Computed values

When the etch step (*O)2SiF2 + CF4(g) → (*O)SiF3 + *OCF3 (CF4 breaking the Si-O back bond) on α-quartz SiO₂(0001) surface with 9.7 geminal OH groups per nm² (1.44 nm² cell) is calculated with HSE06-D3(BJ)//r²SCAN+rVV10 with a CCSD(T) cluster correction (remark: r2SCAN+rVV10 missed its lab check on barriers; a lower path may exist), the activation energy E_a with respect to the adsorbed reactant state is 4.72 eV, the E_TS (relative to separated reactants) is 4.59 eV, the E_a (reverse) is 2.58 eV and the overall E_a (max. rise from any state to a later state) is 4.72 eV.
When the reaction Si-H* + BCl3 → Si-BCl2* + HCl (ligand exchange on a hydrogen-ended surface) on Si(100)-(2×1):H, one H per surface dimer atom (1.18 nm² cell) is calculated with rev-vdW-DF2//r²SCAN+rVV10 (remark: not checked against measurements), the energy barrier measured from the adsorbed state is 1.39 eV, the TS energy vs. separated reactants is 1.12 eV, the reverse activation barrier measured from the adsorbed final state is 0.76 eV and the overall kinetic barrier for reaction and desorption (largest cumulative climb between any state and a later one) is 1.39 eV.
When the etch step F2(g) → 2 F (together on the site's own Si), with the surface's Ge-Si and Si-H parted (the first reaction of F2 near the Si-Ge dimer bond of (*Ge)2(*GeH)SiH) on H-terminated Si₀.₅Ge₀.₅(100)-(2×1) surface with one H per dimer atom (at a site where one Ge atom starts bonded to H at 1.54, Si at 2.40, Si at 2.41, Si at 2.44 Å, 1.22 nm² cell) is calculated with r²SCAN+rVV10 (remark: this method missed its lab check on barriers; another bond may react more easily; no saddle was found; one random arrangement of the alloy), the activation barrier relative to the initial state is 0.00 eV.
When the reaction SiH4(g) + Cl* → H* + SiH3Cl(g) (exchange with a surface group; the two bonds swap partners) at a surface Sn atom next to Ge on chlorine-terminated Ge(001)-2×1 surface (2.56 nm² cell) is calculated with r²SCAN+rVV10 (remark: not checked against measurements), the energy barrier measured from the adsorbed state is 1.23 eV, the TS energy vs. separated reactants is 1.05 eV, the reverse activation barrier measured from the adsorbed final state is 1.22 eV and the overall kinetic barrier for reaction and desorption (largest cumulative climb between any state and a later one) is 1.23 eV.
When the etch step *RuCl + *Cl → RuCl2(g) (the Ru is an adatom, and takes Cl from the terrace) on Ru(0001) with 4.0 Cl per nm² on its terrace (1.01 nm² cell) is calculated with rev-vdW-DF2//r²SCAN+rVV10 (remark: not checked against measurements; a higher saddle may lie on the way), the E_a is 0.48 eV.
When the etch step (*N)2(*NH)ZrF + HF(g) + H2O(g) → (*N)2ZrF2···*NH2 + H2O(g) (HF adding across the Zr-N back bond (to *NH), with H2O as the proton's relay; Zr in place of the reacting Si atom; the site also has a dative bond to *NH) on β-Si₃N₄(0001) with surface group densities of 6.0 nm⁻² for NH₂ and 6.0 nm⁻² for NH (1.50 nm² cell) is calculated with r²SCAN+rVV10 (remark: this method missed its lab check on barriers), the activation energy E_a with respect to the adsorbed reactant state is 0.42 eV, the E_TS (relative to separated reactants) is -0.99 eV and the E(TS) − E(adsorbed products) is 1.19 eV.
When the reaction MoO2Cl2 → MoO2Cl* + Cl* (dissociative adsorption) on pristine Ir(111) surface (1.02 nm² cell) is calculated with rev-vdW-DF2//r²SCAN+rVV10 (remark: r2SCAN+rVV10 missed its lab check on barriers; a higher saddle may lie on the way; the saddle covers only a later part of the step), the activation barrier from the start of the path is 0.04 eV, the TS energy vs. separated reactants is -1.86 eV and the energy barrier of the reverse step is 0.16 eV.
We ran RPBE//r²SCAN+rVV10 on the reaction O-H* + Ga(NMe2)3 → O-Ga(NMe2)2* + HNMe2 (first ligand exchange) on hydroxylated ZnO (wurtzite) (0001), 5.6 bridging OH/nm^2 (1.08 nm² cell) (remark: r2SCAN+rVV10 missed its lab check on barriers; a higher saddle may lie on the way; the polar slab has an unscreened field) and found that its energy barrier measured from the adsorbed state is 0.44 eV, its TS energy vs. separated reactants is 0.03 eV, its reverse activation barrier measured from the adsorbed final state is 1.29 eV and its overall kinetic barrier for reaction and desorption (largest cumulative climb between any state and a later one) is 0.44 eV.
When the reaction AlHMe2 → C2H6Al* + H* (by C-H scission, with the H going to the surface's N; AlHMe2 = hydridodimethylaluminium) on clean TiN(100) surface (1.16 nm² cell) is calculated with r²SCAN+rVV10 (remark: this method missed its lab check on barriers), the reaction barrier from the adsorbed state is 1.55 eV and the apparent activation energy relative to the separated reactants is -1.03 eV.
We ran HSE06-D3(BJ)//r²SCAN+rVV10 on the reaction CH3* + H* → CH4(g) (recombinative desorption) at two bonded surface atoms (Ga-CH3 and N-H) on otherwise clean GaN(10-10), with one Al atom in the nearest like top site that isn't bonded to the site (1.32 nm² cell) (remark: r2SCAN+rVV10 missed its lab check on barriers) and found that its E_a is 2.46 eV and its reverse activation barrier measured from the adsorbed final state is 1.00 eV.
We ran rev-vdW-DF2//r²SCAN+rVV10 on the reaction AsH3(g) → AsH2* + H* (dissociative adsorption; AsH2 goes to the Ga atom and H to the N atom) at two bonded surface atoms (bare Ga and bare N) on GaN(101̄0) surface without adsorbates (1.32 nm² cell) (remark: r2SCAN+rVV10 missed its lab check on barriers; a higher saddle may lie on the way) and found that its energy barrier measured from the adsorbed state is 0.72 eV, its TS energy vs. separated reactants is -0.02 eV and its energy barrier of the reverse step is 2.34 eV.
When the reaction MoOCl4 → MoOCl3* + Cl* on F-terminated amorphous Al₂O₃ (7.2 F nm⁻²) (1.11 nm² cell) is calculated with optB88-vdW//r²SCAN+rVV10 (remark: r2SCAN+rVV10 missed its lab check on barriers; includes a rearrangement of the surface; one patch of a glass that a learned potential made; the slab has a lower form), the reaction barrier from the adsorbed state is 0.60 eV.
We ran r²SCAN+rVV10 on the etch step ClF3(g) → ClF (near the surface, with no covalent bond to it) + F (on 1 Hf) + F (on 1 O) (ClF3 breaking its Cl-F bond) on bare amorphous HfO2 (1.19 nm² cell) (remark: not checked against measurements; no saddle was found; one patch of a glass that a learned potential made) and found that its activation barrier relative to the initial state is 0.00 eV.
We ran HSE06-D3(BJ)//r²SCAN+rVV10 on the etch step HCl(g) → Cl (on 1 Mo) + H (on 2 Mo) (HCl splitting its H-Cl bond, starting over Mo and S) on monolayer MoS2, with one top S in 16 missing (1.40 nm² cell) (remark: not checked against measurements) and found that its energy barrier from the adsorbed state is 0.78 eV, its E_TS relative to the separated reactants is 0.44 eV, its E_b,rev is 0.69 eV and its effective barrier, defined as the largest rise from any state to a later state is 0.78 eV.
When the etch step (*Ge)2(*GeH)GeF + H2O(g) → (*Ge)2GeF(OH) + *GeH2 (H2O breaking the Ge-Ge dimer bond) on Ge(100)-(2×1):H with one H per dimer atom (1.28 nm² cell) is calculated with r²SCAN+rVV10 (remark: this method missed its lab check on barriers), the activation energy E_a with respect to the adsorbed reactant state is 1.06 eV, the E_TS (relative to separated reactants) is 0.67 eV and the E_a (reverse) is 0.97 eV.
We ran HSE06-D3(BJ)//r²SCAN+rVV10 on the reaction H* + H* → H2(g) (recombinative desorption) at neighbouring atoms of two dimers in one row (Si-H and Si-H) on Si(001)-(2×1)-H surface in which the nearest equivalent top-layer site not bonded to the reaction site holds one As atom (no H on As, 2.36 nm² cell) (remark: r2SCAN+rVV10 missed its lab check on barriers) and found that its E_a is 2.32 eV, its reverse activation barrier measured from the adsorbed final state is 0.07 eV and its overall kinetic barrier for reaction and desorption (largest cumulative climb between any state and a later one) is 2.33 eV.